Computed values

| crystal | case | theory | remark | Al 2p3/2 relative binding energy (substrate line set to zero) [eV] |
|---|---|---|---|---|
| (0001)-oriented α-Al2O3 with its surface hydroxylated to 15.3 bridging OH per nm² | Al atom (bonded to H and 2 C, and to O of the surface) of intact adsorbed AlHMe2, adsorbed at a surface density of 0.73 × 10¹⁴ per cm² | HSE06 ΔSCF on r2SCAN+rVV10 geometries | its lab check passed, but had no case like this | -0.41 |
| clean (110) surface of NiAl | surface Al atom (bonded to 6 Ni and 4 Al, and to N of the adsorbate; 0.1 Å above the adsorbate-free surface's top heavy atom; one of 2 alike) beside intact adsorbed NH, adsorbed at a surface density of 1.08 × 10¹⁴ per cm² | PBEsol ΔSCF on r2SCAN+rVV10 geometries | its lab check passed, but had no case like this | 0.17 |